{"formula": "ScZr2Sb", "sg": "I-4", "xc": "r2SCAN meta-GGA", "formation energy [eV/atom]": -0.61}
{"formula": "Bi6ZrO12", "sg": "R-3, #148", "xc": "HSE06 hybrid DFT", "formation energy [eV/atom]": -1.32}
{"formula": "In4As3Te", "sg": "I-42m", "xc": "r2SCAN meta-GGA", "formation energy [eV/atom]": -0.31}
{"formula": "CdSc2S4", "sg": "Fd-3m, #227", "xc": "r2SCAN meta-GGA", "formation energy [eV/atom]": -1.83}
{"formula": "Cu2HgSiSeS3", "sg": "Cm, #8", "xc": "HSEsol", "formation energy [eV/atom]": -0.52}
{"formula": "Sc2AlB2", "sg": "P-6m2, #187", "xc": "r2SCAN meta-GGA", "formation energy [eV/atom]": -0.63}
{"formula": "Y5Te4I", "sg": "I4/m, #87", "xc": "r²SCAN+rVV10", "formation energy [eV/atom]": -1.40}
{"formula": "LiNbO3-type MgTiO3", "sg": "R3c, #161", "xc": "r2SCAN meta-GGA", "formation energy [eV/atom]": -3.22, "measured": "MgTiO3 (geikielite, R-3): formation enthalpy = -3.2598 eV/atom (298.15 K)"}